[r2SCAN meta-GGA] Rh₂Ir in Cmcm, No. 63, elements: metals: formation energy of the most stable exchange antisite pair = 0.02 eV